Computed values

Task: estimate the harmonic transition-state theory on optB88-vdW//rev-vdW-DF2 result for the reaction CH3C(C)CH* → CH3C(C)C* + H* on Rh(111) (remark: the same calculation in rev-vdW-DF2 missed its lab check on barriers).
Answer: log10(kf/s⁻¹) at 200 °C 5.7, log10(kf/s⁻¹) at 300 °C 7.0, log10(kf/s⁻¹) at 400 °C 7.9 and log₁₀(k_−1/s⁻¹), reverse step, per site with θ = 1 for each reacting adsorbate, T = 300 °C 8.6